Ru(0001)/double-layer graphene coincidence interface containing F, area per solute 0.82 nm², commensurate at 13:16 surface cells, twist angle of 13.9°, in-plane strains of -1% and -1% in the graphene by r2SCAN+rVV10 (remark: not checked against measurements; an idealized interface, with no sites tried inside the graphene) → free-surface segregation energy from a substitutional site in bulk Ru (negative if bound) (solute on the graphene fracture surface) -2.60 eV